Relaxed structures from a DFT study of these cases:
- tetraisopropoxohafnium adsorbed on a full inhibitor layer of acetic acid (bound by AcOH → C2H3O2* + ½ H2; 6.7 per nm²) on bare Cu(111)
- the reaction [C2H3O2]* + Hf(OiPr)4 → OiPr* + [C2H3O2]Hf(OiPr)3* (Hf(OiPr)4 = tetraisopropoxohafnium) at a full inhibitor layer of acetic acid (bound by AcOH → C2H3O2* + ½ H2; 6.7 per nm²) on bare Cu(111)
- the reaction Hf(OiPr)4 → Hf(OiPr)3* + OiPr* (Hf(OiPr)4 = tetraisopropoxohafnium) at a full inhibitor layer of acetic acid (bound by AcOH → C2H3O2* + ½ H2; 6.7 per nm²) on bare Cu(111)
- the reaction Hf(OiPr)4 → C12H27HfO4* + H* (by C-H scission; Hf(OiPr)4 = tetraisopropoxohafnium) at a full inhibitor layer of acetic acid (bound by AcOH → C2H3O2* + ½ H2; 6.7 per nm²) on bare Cu(111)
- tetraisopropoxohafnium adsorbed on a full inhibitor layer of acetic acid (bound by AcOH → C2H3O2* + ½ H2; 6.7 per nm²), less one molecule per cell, on bare Cu(111)
- the reaction [C2H3O2]* + Hf(OiPr)4 → OiPr* + [C2H3O2]Hf(OiPr)3* (Hf(OiPr)4 = tetraisopropoxohafnium) at a full inhibitor layer of acetic acid (bound by AcOH → C2H3O2* + ½ H2; 6.7 per nm²), less one molecule per cell, on bare Cu(111)
- the reaction Hf(OiPr)4 → C12H27HfO4* + H* (by C-H scission; Hf(OiPr)4 = tetraisopropoxohafnium) at a full inhibitor layer of acetic acid (bound by AcOH → C2H3O2* + ½ H2; 6.7 per nm²), less one molecule per cell, on bare Cu(111)
- the reaction Hf(OiPr)4 → Hf(OiPr)3* + OiPr* (Hf(OiPr)4 = tetraisopropoxohafnium) at a full inhibitor layer of acetic acid (bound by AcOH → C2H3O2* + ½ H2; 6.7 per nm²), less one molecule per cell, on bare Cu(111)

They can include metastable forms and reference structures, such as a clean host or a free molecule. Learned potentials proposed many of the starting structures, and made any amorphous part.

A slab (C32Cu108H58HfO24), relaxed in r2SCAN+rVV10 with the first 54 atoms held:
223
Lattice="13.0813 0 0 -6.5407 11.3288 0 0 0 32.5" pbc="T T F"
Cu 2.907 0 6
Cu 7.267 0 6
Cu 11.628 0 6
Cu 0.727 1.259 6
Cu 5.087 1.259 6
Cu 9.448 1.259 6
Cu -1.454 2.518 6
Cu 2.907 2.518 6
Cu 7.267 2.518 6
Cu 0.727 3.776 6
Cu 5.087 3.776 6
Cu 9.448 3.776 6
Cu -1.454 5.035 6
Cu 2.907 5.035 6
Cu 7.267 5.035 6
Cu -3.634 6.294 6
Cu 0.727 6.294 6
Cu 5.087 6.294 6
Cu -1.454 7.553 6
Cu 2.907 7.553 6
Cu 7.267 7.553 6
Cu -3.634 8.811 6
Cu 0.727 8.811 6
Cu 5.087 8.811 6
Cu -5.814 10.07 6
Cu -1.453 10.07 6
Cu 2.907 10.07 6
Cu 1.454 0 8.056
Cu 5.814 0 8.056
Cu 10.174 0 8.056
Cu -0.727 1.259 8.056
Cu 3.634 1.259 8.056
Cu 7.994 1.259 8.056
Cu 1.454 2.518 8.056
Cu 5.814 2.518 8.056
Cu 10.174 2.518 8.056
Cu -0.727 3.776 8.056
Cu 3.634 3.776 8.056
Cu 7.994 3.776 8.056
Cu -2.907 5.035 8.056
Cu 1.454 5.035 8.056
Cu 5.814 5.035 8.056
Cu -0.727 6.294 8.056
Cu 3.634 6.294 8.056
Cu 7.994 6.294 8.056
Cu -2.907 7.553 8.056
Cu 1.454 7.553 8.056
Cu 5.814 7.553 8.056
Cu -5.087 8.811 8.056
Cu -0.727 8.811 8.056
Cu 3.634 8.811 8.056
Cu -2.907 10.07 8.056
Cu 1.454 10.07 8.056
Cu 5.814 10.07 8.056
Cu 6.513 1.242 10.068
Cu 10.906 1.244 10.13
Cu 4.343 2.492 10.143
Cu 8.736 2.507 10.079
Cu 2.159 3.738 10.087
Cu 6.542 3.748 10.077
Cu 10.894 3.759 10.145
Cu -0.019 5.003 10.123
Cu 4.362 5.016 10.076
Cu 8.695 5.009 10.091
Cu -2.184 6.276 10.073
Cu 2.16 6.29 10.092
Cu 6.519 6.287 10.125
Cu -0.007 7.537 10.056
Cu 4.35 7.541 10.139
Cu 8.693 7.561 10.084
Cu -2.206 8.806 10.127
Cu 2.197 8.801 10.081
Cu -0.024 10.051 10.053
Cu -2.204 11.315 10.127
Cu 2.196 11.313 10.089
Cu 2.168 1.249 10.157
Cu 0 2.493 10.166
Cu 6.532 8.797 10.151
Cu -4.382 10.053 10.162
Cu 4.364 10.063 10.152
Cu 6.54 11.314 10.184
Cu 2.9 5.032 12.017
Cu 9.435 6.27 12.014
Cu 0.723 8.814 12.018
Cu 0.708 11.283 12.02
Cu 9.431 1.256 12.115
Cu 7.276 2.441 12.05
Cu 5.119 3.746 12.094
Cu 7.246 4.985 12.124
Cu 0.71 6.297 12.107
Cu -1.441 7.537 12.073
Cu -1.428 10.04 12.139
Cu 11.587 0.004 12.207
Cu 5.111 1.239 12.182
Cu 0.75 1.251 12.245
Cu 11.621 2.527 12.17
Cu 2.936 2.554 12.197
Cu 0.726 3.798 12.17
Cu 9.409 3.801 12.162
Cu -1.516 5.03 12.172
Cu 5.017 6.271 12.164
Cu 2.847 7.523 12.16
Cu 7.266 7.474 12.169
Cu -3.62 8.753 12.189
Cu 5.06 8.778 12.162
Cu 7.251 10.017 12.224
Cu 2.86 10.055 12.158
Cu -3.624 11.298 12.152
O 8.385 1.695 13.815
O 6.164 4.159 13.83
O -0.332 7.149 13.774
O 2.308 9.871 14.048
O -0.936 10.163 14.035
O 2.91 0.018 14.084
O 5.498 1.08 14.124
O 11.555 2.467 14.111
O 3.106 3.25 14.102
O 9.02 3.815 14.148
O 1.121 4.301 14.054
O 4.881 5.962 14.137
O 7.714 6.962 14.065
O 2.503 7.631 14.101
O -3.446 8.127 14.077
O 5.122 8.772 14.098
O 11.35 0.235 14.151
O 1.045 1.255 14.213
O -1.628 5.369 14.152
O 7.118 9.786 14.179
C 8.581 2.724 14.561
C 2.172 3.915 14.638
C 5.572 5.022 14.575
C -0.906 6.301 14.553
C 8.754 7.415 14.633
C 2.364 8.756 14.645
C -0.94 11.269 14.65
C 2.029 0.654 14.719
C 11.46 1.363 14.705
C 6.099 9.271 14.712
H 7.131 2.372 16.024
C 8.209 2.54 16
H 9.437 6.028 16.047
C -0.661 6.494 16.017
C 2.334 4.335 16.073
C 5.754 4.869 16.053
H 2.654 5.382 16.065
C 8.976 7.02 16.064
C 2.201 8.794 16.142
C -0.753 11.194 16.141
C 2.24 0.727 16.208
C 11.482 1.383 16.211
H 0.416 6.49 16.186
C 6.046 9.207 16.213
H 5.478 3.855 16.347
H 6.811 5.006 16.288
H -1.04 7.476 16.31
H 0.314 11.072 16.34
H 3.173 1.266 16.377
H 8.684 1.637 16.385
H 1.133 8.837 16.364
H 12.468 1.042 16.53
H 6.096 8.159 16.516
H 2.67 9.692 16.546
H -1.281 10.327 16.539
H 10.748 0.684 16.612
H 5.446 0.776 16.627
H 11.308 2.389 16.587
H 8.466 3.404 16.607
H 3.089 3.738 16.578
H 1.378 4.269 16.592
H 5.158 5.598 16.594
H -1.142 5.711 16.598
H 8.037 6.941 16.608
H -3.434 7.719 16.558
H 2.622 7.9 16.597
H 5.091 9.606 16.555
H -4.176 11.048 16.606
H 1.43 1.245 16.716
H 6.869 9.755 16.667
H 10.145 4.557 17.57
H 4.466 7.271 17.671
H 4.58 2.441 18.038
H 6.99 1.642 18.493
C 9.884 4.638 18.636
O 8.506 4.935 18.713
H 3.534 5.226 18.717
H 9.573 2.511 18.845
H -2.621 6.713 18.763
C 4.549 7.129 18.757
H 3.945 1.093 18.995
C 4.311 2.12 19.047
O 5.807 6.55 19.017
H 2.456 6.612 18.96
H 5.291 9.125 19.097
H 11.222 3.037 19.22
H -1.32 5.579 19.166
C 3.436 6.196 19.206
H 3.526 8.988 19.163
C 10.166 3.302 19.306
C -2.392 5.767 19.256
H 3.503 2.761 19.405
C 4.464 8.492 19.421
H 6.361 0.29 19.453
C 6.667 1.338 19.492
Hf 6.936 5.201 19.815
C 5.525 2.226 19.955
O 5.955 3.564 20.003
H 7.517 1.429 20.17
H -2.641 5.858 20.317
H 3.485 6.043 20.288
H 9.909 3.358 20.368
H 4.515 8.385 20.507
H 5.233 1.932 20.973
O 7.493 5.769 21.56
H 7.047 8.37 21.94
H -3.636 7.495 22.163
H 5.715 7.423 22.62
C 7.648 6.474 22.766
C 6.759 7.707 22.76
H -3.353 5.928 22.94
C 9.113 6.828 22.962
H 7.331 5.811 23.583
H 6.846 8.257 23.699
H -3.815 7.331 23.919

A slab (C32Cu108H58HfO24), relaxed in r2SCAN+rVV10 with the first 54 atoms held:
223
Lattice="13.0813 0 0 -6.5407 11.3288 0 0 0 32.5" pbc="T T F"
Cu 2.907 0 6
Cu 7.267 0 6
Cu 11.628 0 6
Cu 0.727 1.259 6
Cu 5.087 1.259 6
Cu 9.448 1.259 6
Cu -1.454 2.518 6
Cu 2.907 2.518 6
Cu 7.267 2.518 6
Cu 0.727 3.776 6
Cu 5.087 3.776 6
Cu 9.448 3.776 6
Cu -1.454 5.035 6
Cu 2.907 5.035 6
Cu 7.267 5.035 6
Cu -3.634 6.294 6
Cu 0.727 6.294 6
Cu 5.087 6.294 6
Cu -1.454 7.553 6
Cu 2.907 7.553 6
Cu 7.267 7.553 6
Cu -3.634 8.811 6
Cu 0.727 8.811 6
Cu 5.087 8.811 6
Cu -5.814 10.07 6
Cu -1.453 10.07 6
Cu 2.907 10.07 6
Cu 1.454 0 8.056
Cu 5.814 0 8.056
Cu 10.174 0 8.056
Cu -0.727 1.259 8.056
Cu 3.634 1.259 8.056
Cu 7.994 1.259 8.056
Cu 1.454 2.518 8.056
Cu 5.814 2.518 8.056
Cu 10.174 2.518 8.056
Cu -0.727 3.776 8.056
Cu 3.634 3.776 8.056
Cu 7.994 3.776 8.056
Cu -2.907 5.035 8.056
Cu 1.454 5.035 8.056
Cu 5.814 5.035 8.056
Cu -0.727 6.294 8.056
Cu 3.634 6.294 8.056
Cu 7.994 6.294 8.056
Cu -2.907 7.553 8.056
Cu 1.454 7.553 8.056
Cu 5.814 7.553 8.056
Cu -5.087 8.811 8.056
Cu -0.727 8.811 8.056
Cu 3.634 8.811 8.056
Cu -2.907 10.07 8.056
Cu 1.454 10.07 8.056
Cu 5.814 10.07 8.056
Cu -0.011 7.53 10.05
Cu 6.52 1.23 10.079
Cu 10.903 1.236 10.13
Cu 4.341 2.501 10.128
Cu 8.736 2.504 10.081
Cu 2.156 3.742 10.086
Cu 6.542 3.742 10.075
Cu 10.891 3.758 10.142
Cu -0.022 5 10.126
Cu 4.362 5.023 10.076
Cu 8.695 5.003 10.095
Cu -2.187 6.272 10.074
Cu 2.16 6.292 10.092
Cu 6.519 6.285 10.124
Cu 4.352 7.543 10.144
Cu 8.694 7.558 10.083
Cu -2.207 8.8 10.121
Cu 2.202 8.8 10.079
Cu 6.533 8.796 10.149
Cu -0.014 10.049 10.05
Cu -2.204 11.323 10.11
Cu 2.175 11.308 10.112
Cu 2.167 1.25 10.153
Cu 0.004 2.491 10.16
Cu -4.383 10.051 10.159
Cu 4.364 10.069 10.16
Cu 6.537 11.315 10.193
Cu 7.276 2.436 12.048
Cu 2.901 5.037 12.017
Cu 9.433 6.263 12.016
Cu 0.729 8.782 11.999
Cu 9.431 1.242 12.111
Cu 11.624 2.52 12.141
Cu 5.115 3.765 12.084
Cu 7.251 4.983 12.118
Cu 0.709 6.292 12.107
Cu -1.439 7.537 12.078
Cu -1.451 10.035 12.094
Cu 0.683 11.248 12.087
Cu -3.61 11.299 12.139
Cu 11.592 0.007 12.246
Cu 0.766 1.249 12.247
Cu 5.089 1.282 12.156
Cu 2.925 2.563 12.188
Cu 0.722 3.801 12.178
Cu 9.411 3.791 12.18
Cu -1.52 5.034 12.174
Cu 5.024 6.279 12.177
Cu 2.852 7.519 12.165
Cu 7.275 7.479 12.164
Cu -3.611 8.752 12.192
Cu 5.069 8.783 12.163
Cu 2.867 10.046 12.16
Cu 7.256 10.018 12.223
O 8.33 1.665 13.788
O 6.2 4.165 13.808
O -0.365 7.186 13.804
O -0.481 10.458 13.822
O 7.791 6.936 14.039
O -1.447 2.51 14.064
O 3.116 3.277 14.077
O 1.106 4.281 14.076
O 2.504 7.636 14.104
O -3.418 8.177 14.105
O 5.142 8.768 14.098
O 2.443 9.885 14.071
O -3.576 11.282 14.074
O 11.414 0.284 14.215
O 1.114 1.212 14.208
O 5.405 1.245 14.151
O 9.049 3.746 14.188
O -1.632 5.378 14.152
O 4.926 5.966 14.163
O 7.144 9.765 14.179
C 5.712 0.112 14.573
C 8.576 2.66 14.57
C 2.18 3.921 14.634
C 5.616 5.014 14.576
C -0.906 6.303 14.565
C -4.273 7.413 14.631
C 2.06 0.552 14.715
C 11.553 1.433 14.712
C 2.429 8.767 14.656
C 6.134 9.235 14.713
H 7.148 2.26 16.05
C 8.227 2.422 16.007
C 5.809 4.815 16.047
H 2.685 5.398 16.043
H 9.471 5.974 16.002
C -0.615 6.432 16.029
C 9.027 6.973 16.05
C -0.822 11.158 16.045
C 2.377 4.347 16.063
C 2.166 0.512 16.216
C 11.629 1.581 16.21
H 0.467 6.465 16.159
C 2.258 8.798 16.152
C 6.105 9.107 16.21
H -1.368 10.23 16.223
H 8.707 1.501 16.343
H 5.522 3.795 16.308
H 6.871 4.929 16.276
H -1.022 7.378 16.393
H 1.187 8.811 16.367
H 0.211 11.008 16.366
H 2.727 1.394 16.538
H -0.438 1.903 16.451
H 10.957 2.378 16.529
H 3.157 3.763 16.545
H 6.076 8.046 16.463
H -3.831 10.951 16.53
H 5.272 0.646 16.605
H 8.5 3.26 16.644
H 1.44 4.272 16.615
H 5.228 5.533 16.619
H -1.042 5.6 16.584
H 8.085 6.892 16.589
H -3.375 7.646 16.567
H 2.693 7.909 16.606
H 5.188 9.56 16.587
H 2.704 9.703 16.563
H 1.182 0.541 16.676
H 11.4 0.651 16.727
H 6.974 9.569 16.673
H 10.133 4.529 17.57
H 4.478 7.209 17.665
H 4.539 2.362 17.983
H 6.953 1.573 18.436
C 9.864 4.603 18.635
O 8.48 4.878 18.703
H 3.527 5.169 18.715
H 9.579 2.473 18.85
H -2.672 6.686 18.763
C 4.532 7.077 18.755
H 3.904 1.018 18.947
H 2.436 6.553 18.897
C 4.271 2.045 18.994
O 5.784 6.5 19.052
H 3.504 8.942 19.112
H 5.27 9.073 19.103
H 11.222 3.019 19.218
H -1.359 5.572 19.183
C 3.409 6.148 19.183
C 10.163 3.273 19.307
C -2.435 5.745 19.261
H 6.325 0.217 19.39
C 6.63 1.265 19.433
H 3.465 2.687 19.353
C 4.431 8.446 19.405
Hf 6.908 5.124 19.807
C 5.487 2.151 19.9
O 5.916 3.489 19.951
H 7.479 1.354 20.113
H -2.697 5.835 20.319
H 3.423 6.014 20.269
H 9.908 3.327 20.37
H 4.445 8.347 20.493
H 5.197 1.853 20.918
O 7.476 5.637 21.568
H 6.692 8.15 22.006
H -3.892 7.606 22.138
H 5.52 7.017 22.698
C 7.569 6.343 22.781
C 6.518 7.441 22.82
H -3.373 6.088 22.889
C 8.976 6.894 22.939
H 7.372 5.632 23.596
H 6.551 7.982 23.767
H -3.993 7.406 23.897

A slab (C20Cu108H30O20), relaxed in r2SCAN+rVV10 with the first 54 atoms held:
178
Lattice="13.0813 0 0 -6.5407 11.3288 0 0 0 25" pbc="T T F"
Cu 2.907 0 6
Cu 7.267 0 6
Cu 11.628 0 6
Cu 0.727 1.259 6
Cu 5.087 1.259 6
Cu 9.448 1.259 6
Cu -1.454 2.518 6
Cu 2.907 2.518 6
Cu 7.267 2.518 6
Cu 0.727 3.776 6
Cu 5.087 3.776 6
Cu 9.448 3.776 6
Cu -1.454 5.035 6
Cu 2.907 5.035 6
Cu 7.267 5.035 6
Cu -3.634 6.294 6
Cu 0.727 6.294 6
Cu 5.087 6.294 6
Cu -1.454 7.553 6
Cu 2.907 7.553 6
Cu 7.267 7.553 6
Cu -3.634 8.811 6
Cu 0.727 8.811 6
Cu 5.087 8.811 6
Cu -5.814 10.07 6
Cu -1.453 10.07 6
Cu 2.907 10.07 6
Cu 1.454 0 8.056
Cu 5.814 0 8.056
Cu 10.174 0 8.056
Cu -0.727 1.259 8.056
Cu 3.634 1.259 8.056
Cu 7.994 1.259 8.056
Cu 1.454 2.518 8.056
Cu 5.814 2.518 8.056
Cu 10.174 2.518 8.056
Cu -0.727 3.776 8.056
Cu 3.634 3.776 8.056
Cu 7.994 3.776 8.056
Cu -2.907 5.035 8.056
Cu 1.454 5.035 8.056
Cu 5.814 5.035 8.056
Cu -0.727 6.294 8.056
Cu 3.634 6.294 8.056
Cu 7.994 6.294 8.056
Cu -2.907 7.553 8.056
Cu 1.454 7.553 8.056
Cu 5.814 7.553 8.056
Cu -5.087 8.811 8.056
Cu -0.727 8.811 8.056
Cu 3.634 8.811 8.056
Cu -2.907 10.07 8.056
Cu 1.454 10.07 8.056
Cu 5.814 10.07 8.056
Cu 0.012 7.52 10.036
Cu 2.201 8.808 10.048
Cu 2.171 1.248 10.144
Cu 10.915 1.236 10.103
Cu 6.547 1.251 10.1
Cu 4.348 2.514 10.122
Cu 8.722 2.511 10.075
Cu 2.163 3.749 10.099
Cu -2.167 3.764 10.115
Cu 6.536 3.75 10.126
Cu -0.007 5.027 10.131
Cu 4.326 5.001 10.132
Cu 8.705 5.047 10.075
Cu -2.174 6.27 10.084
Cu 2.152 6.27 10.079
Cu 6.505 6.263 10.144
Cu 4.354 7.526 10.104
Cu 8.68 7.551 10.088
Cu -2.184 8.785 10.138
Cu 6.524 8.787 10.147
Cu -0.037 10.074 10.061
Cu 4.359 10.071 10.144
Cu -2.213 11.291 10.112
Cu 2.177 11.308 10.087
Cu 0.001 2.491 10.157
Cu -4.392 10.045 10.153
Cu 6.538 11.31 10.19
Cu 0.739 8.823 11.94
Cu 9.431 3.788 12.047
Cu -3.597 6.322 12.05
Cu 5.105 1.227 12.074
Cu 9.444 1.243 12.055
Cu 0.7 3.751 12.119
Cu 7.281 4.995 12.143
Cu 2.797 5.074 12.095
Cu -1.316 7.495 12.051
Cu 2.795 7.544 12.061
Cu -3.633 8.779 12.14
Cu 5.002 8.766 12.124
Cu -3.622 11.291 12.145
Cu 0.699 11.294 12.109
Cu 0.741 1.237 12.238
Cu 7.297 2.414 12.174
Cu 2.967 2.52 12.173
Cu 11.596 2.509 12.157
Cu 5.149 3.734 12.19
Cu -1.481 4.994 12.161
Cu 4.957 6.253 12.163
Cu 7.196 7.457 12.177
Cu -1.423 10.049 12.191
Cu 2.843 10.031 12.165
Cu 7.223 9.991 12.237
Cu 5.033 11.324 12.229
O -0.228 6.834 13.653
O 8.653 4.438 13.82
O 1.568 4.614 13.762
O -3.477 7.52 13.775
O 2.095 10.774 13.914
O 4.969 8.79 14.042
O -1.046 9.701 14.045
O 7.946 2.344 14.128
O 11.384 2.499 14.102
O 5.686 4.092 14.106
O 4.514 5.996 14.099
Cu 1.249 7.878 14.095
O -3.73 11.242 14.067
O 11.343 0.263 14.205
O 0.973 1.188 14.212
O 3.033 2.971 14.161
O -1.614 5.221 14.192
O 7.46 7.04 14.177
O 6.992 9.741 14.195
H 4.892 0.981 14.411
C 8.36 3.442 14.565
C 2.254 3.861 14.552
C -0.859 6.131 14.552
C 8.618 7.296 14.572
C 1.911 0.513 14.72
C 11.434 1.403 14.729
C 5.153 5.08 14.685
C 5.945 9.245 14.694
H 6.555 0.729 14.918
C 2.157 10.214 15.048
C 5.519 0.499 15.169
O 2.193 8.963 15.23
C -1.239 10.333 15.17
H 8.743 0.789 16
C 8.58 3.644 16.033
C 2.071 4.116 16.017
C -0.671 6.507 15.982
C -4.131 7.346 16.028
H 5.282 0.926 16.144
H -1.082 7.517 16.122
C 2.039 0.445 16.214
C 11.608 1.503 16.222
H 9.649 3.807 16.185
H 2.21 5.179 16.216
C 5.323 5.198 16.175
H 0.393 6.567 16.222
H -3.525 8.233 16.228
C 5.833 9.139 16.189
O -1.509 9.737 16.213
H 1.043 3.861 16.283
H 8.067 4.552 16.346
H 6.251 5.751 16.341
H -3.51 6.477 16.256
C 2.155 11.07 16.277
H -0.645 2.181 16.425
H 5.818 8.079 16.45
H 2.713 1.248 16.523
H 4.875 9.553 16.501
H -4.036 10.834 16.507
H 8.228 2.798 16.619
H 2.764 3.528 16.613
H 5.411 4.218 16.641
H -1.157 5.791 16.641
H 4.511 5.775 16.613
H 8.056 7.33 16.646
H 11.805 0.529 16.662
H 1.08 0.586 16.704
H 10.713 1.928 16.675
H 6.659 9.635 16.694
H 1.236 10.867 16.831
H 2.992 10.795 16.919

A slab (C32Cu108H58HfO24), relaxed in r2SCAN+rVV10 with the first 54 atoms held:
223
Lattice="13.0813 0 0 -6.5407 11.3288 0 0 0 32.5" pbc="T T F"
Cu 2.907 0 6
Cu 7.267 0 6
Cu 11.628 0 6
Cu 0.727 1.259 6
Cu 5.087 1.259 6
Cu 9.448 1.259 6
Cu -1.454 2.518 6
Cu 2.907 2.518 6
Cu 7.267 2.518 6
Cu 0.727 3.776 6
Cu 5.087 3.776 6
Cu 9.448 3.776 6
Cu -1.454 5.035 6
Cu 2.907 5.035 6
Cu 7.267 5.035 6
Cu -3.634 6.294 6
Cu 0.727 6.294 6
Cu 5.087 6.294 6
Cu -1.454 7.553 6
Cu 2.907 7.553 6
Cu 7.267 7.553 6
Cu -3.634 8.811 6
Cu 0.727 8.811 6
Cu 5.087 8.811 6
Cu -5.814 10.07 6
Cu -1.453 10.07 6
Cu 2.907 10.07 6
Cu 1.454 0 8.056
Cu 5.814 0 8.056
Cu 10.174 0 8.056
Cu -0.727 1.259 8.056
Cu 3.634 1.259 8.056
Cu 7.994 1.259 8.056
Cu 1.454 2.518 8.056
Cu 5.814 2.518 8.056
Cu 10.174 2.518 8.056
Cu -0.727 3.776 8.056
Cu 3.634 3.776 8.056
Cu 7.994 3.776 8.056
Cu -2.907 5.035 8.056
Cu 1.454 5.035 8.056
Cu 5.814 5.035 8.056
Cu -0.727 6.294 8.056
Cu 3.634 6.294 8.056
Cu 7.994 6.294 8.056
Cu -2.907 7.553 8.056
Cu 1.454 7.553 8.056
Cu 5.814 7.553 8.056
Cu -5.087 8.811 8.056
Cu -0.727 8.811 8.056
Cu 3.634 8.811 8.056
Cu -2.907 10.07 8.056
Cu 1.454 10.07 8.056
Cu 5.814 10.07 8.056
Cu 2.169 1.25 10.141
Cu 6.561 1.241 10.11
Cu 10.917 1.237 10.09
Cu -0.007 2.499 10.133
Cu 4.343 2.51 10.106
Cu 8.721 2.507 10.076
Cu 2.167 3.747 10.092
Cu 6.545 3.743 10.112
Cu -2.166 3.775 10.095
Cu -0.005 5.037 10.103
Cu 4.331 5.003 10.126
Cu 8.713 5.057 10.067
Cu -2.175 6.289 10.087
Cu 2.152 6.267 10.077
Cu 6.506 6.264 10.135
Cu 0.015 7.525 10.058
Cu 4.352 7.521 10.104
Cu 8.684 7.553 10.091
Cu -2.183 8.789 10.15
Cu 2.186 8.798 10.073
Cu 6.525 8.79 10.137
Cu -0.039 10.059 10.108
Cu 4.35 10.064 10.15
Cu -2.217 11.286 10.12
Cu 2.177 11.283 10.096
Cu -4.394 10.053 10.16
Cu 6.527 11.308 10.177
Cu 5.098 1.227 12.04
Cu 9.439 1.217 12.031
Cu 9.445 3.791 12.021
Cu 0.749 8.781 12.034
Cu 11.577 2.529 12.132
Cu 5.151 3.716 12.137
Cu 0.684 3.769 12.083
Cu -1.453 5.04 12.114
Cu 7.287 5.002 12.11
Cu 2.815 5.062 12.091
Cu -3.585 6.345 12.071
Cu -1.308 7.524 12.082
Cu 2.812 7.505 12.067
Cu 5.022 8.75 12.112
Cu -3.643 8.796 12.141
Cu 0.723 11.27 12.124
Cu 0.696 1.263 12.183
Cu 7.321 2.433 12.206
Cu 2.954 2.53 12.182
Cu 4.984 6.234 12.174
Cu 7.208 7.468 12.163
Cu 2.86 9.969 12.224
Cu 7.21 10.013 12.229
Cu -1.455 10.056 12.242
Cu -3.649 11.319 12.173
Cu 5.002 11.323 12.233
O 8.658 4.618 13.741
O 1.525 4.694 13.68
O -0.291 7.193 13.835
O -3.49 7.617 13.831
O 5.006 8.737 14.022
O 0.941 11.313 14.049
O 2.677 0.063 14.11
O 11.289 2.576 14.072
O 5.599 3.917 14.05
O -1.496 5.337 14.053
O 4.666 5.95 14.111
O 11.171 0.34 14.198
O 0.796 1.281 14.151
H 5.217 1.286 14.204
O 7.998 2.54 14.205
O 2.92 3.02 14.176
O 7.437 7.123 14.165
O 6.949 9.833 14.198
Cu 1.54 7.969 14.27
O -1.483 9.974 14.301
O 2.504 9.748 14.368
C 2.111 3.906 14.523
C 8.42 3.657 14.557
C -0.883 6.299 14.559
C 8.576 7.409 14.586
C 1.713 0.619 14.705
C 11.284 1.486 14.708
C 5.155 4.931 14.661
C 5.929 9.27 14.684
C 1.788 10.729 14.758
C 5.133 0.898 15.222
C -1.581 10.743 15.249
H 6.056 1.166 15.74
H 4.291 1.389 15.705
C 8.697 3.967 15.998
C 1.77 4.122 15.956
C -0.856 6.456 16.035
O 2.024 7.221 15.992
H 8.45 1.028 16.083
H 0.704 3.912 16.08
H 9.751 4.241 16.083
C -4.255 7.533 16.06
C 1.958 11.271 16.149
C 1.713 0.504 16.201
C 11.401 1.605 16.209
C 5.219 4.913 16.162
H 1.925 5.186 16.188
C 5.776 9.197 16.175
H 8.101 4.831 16.291
H 0.192 6.52 16.347
H -3.496 6.807 16.349
H -1.315 7.414 16.29
H -3.838 8.524 16.252
H -0.881 2.308 16.439
H 4.853 9.712 16.445
H 5.562 3.946 16.528
H -1.379 5.633 16.52
H 5.9 5.702 16.49
H 5.643 8.152 16.453
O -1.814 10.247 16.457
H -4.5 10.836 16.488
H 0.734 0.716 16.618
H 2.428 1.216 16.614
H 10.476 2.013 16.615
H 8.465 3.126 16.646
H 2.357 3.476 16.604
H 4.236 5.153 16.562
H 7.916 7.38 16.634
H 2.89 10.94 16.596
H 11.597 0.64 16.669
H 6.622 9.633 16.7
H 2.914 8.901 16.756
H 1.129 10.935 16.774
C 2.355 8.009 17.081
H 0.399 8.938 17.137
H 4.197 6.995 17.6
C 1.108 8.488 17.841
C 3.251 7.257 18.067
H 7.05 2.376 18.277
H 0.602 7.645 18.32
H 2.757 6.333 18.389
Hf -1.762 10.413 18.444
H -2.875 6.255 18.493
H 1.617 2.176 18.569
H 1.363 9.218 18.616
H 8.335 0.329 18.923
O 6.336 0.001 19.044
O 3.292 0.136 19.021
H 3.461 7.862 18.955
H 3.161 2.79 19.184
O -1.993 8.688 19.244
C 7.301 2.166 19.318
H -1.285 6.156 19.263
H -4.564 7.973 19.293
C -2.347 6.327 19.445
C 7.479 0.671 19.522
C 2.247 2.254 19.455
H 8.216 2.705 19.571
H 6.49 2.541 19.947
C 2.59 0.879 19.999
H -2.719 5.543 20.109
C -2.573 7.697 20.063
H 1.659 0.337 20.212
H 1.713 2.841 20.205
C -4.05 7.997 20.258
H -4.187 8.988 20.696
H 8.566 7.26 20.915
C 7.718 0.302 20.975
H -2.066 7.733 21.037
H 4.349 1.501 21.071
H 1.293 10.551 21.079
C 3.421 0.96 21.269
H 8.62 0.786 21.352
H 6.871 0.622 21.586
H -2.866 11.289 21.628
H 2.877 1.482 22.059
